Simulation summary

vdW-DF-cx run on AcBr2I (space group Cmcm), +3% uniaxial strain along [010], other dimensions held finished: theoretical direct band gap = 2.958 eV
HSE06 run on H4PbNCl3 (space group No. 146), under 12 GPa finished: theoretical direct band gap = 4.509 eV